First-principles data

compound & space group & case & theory & E$_{vac}$ − E$_{CBM}$ [eV] \\
\hline
SrAl12O19 & P63/mmc & (10-12) surface, ending in half a plane of Al over AlO, from the bulk band edges & DFT-HSE06 & 0.46 \\